HfZnN2 [P3m1] / DD-RSH-CAM with spin-orbit coupling / computed bandgap 3.6 eV